## In4HfSc (space group F-43m)
PET-OMAD-S (machine-learned potential) results
B0: 82 GPa

## ordered Mg0.5Zn0.5Te (space group Pmn21), +1% strain applied along the [100] axis
PET-MAD-S 1.6+D3(BJ) (machine-learned potential) results
average volume per atom: 30.5 Å3/atom

## NbScCaBaO6 (space group R3), using the BaSrScNbO6 cell parameters
HSE06 results
calculated band gap: 4.66 eV

## Sn3ZrS7Te (space group P3m1), +0.8% strain applied along the [1-100] axis
r2SCAN+rVV10 results
average transverse strain: -0.225 %

## AgCu7 (space group P-6m2), -1.5% equibiaxial strain in (10-10)
r2SCAN results
c-axis lattice parameter: 4.142 angstrom
crystal density: 9.463 g/cm^3
avg. NN distance rNN: 2.518 angstrom
d_min(Cu–first shell): 2.474 angstrom
maximum distance from Cu to its first-shell neighbors: 2.739 angstrom
strain along the (10-10) plane normal: 1.737 %

## Ni2CoWGe2 (space group P4mm)
PET-OMat-S (machine-learned potential) results
remark: without LO-TO splitting
highest phonon wavenumber at q = 0 (without LO–TO splitting): 295 cm⁻¹

## ZnAg2SiSSe3 (space group Cm)
WC results
formation energy from the elements: -0.35 eV atom⁻¹

## Ni7CoB4 (space group Cmm2)
LDA results
remark: doubtful: it includes the strain energy of another functional's geometry
formation energy from the elements: -0.38 eV atom⁻¹